formula	symmetry	method	result
ScZrTe3	C2/m	r²SCAN+rVV10	CIELAB lightness 69; redness (a*) -2; b* (CIELAB color) 2; CIE 1976 a,b chroma 3
half-Heusler YPdSb	F4̄3m	DFT-r2SCAN	effective mass of electrons 0.57 mₑ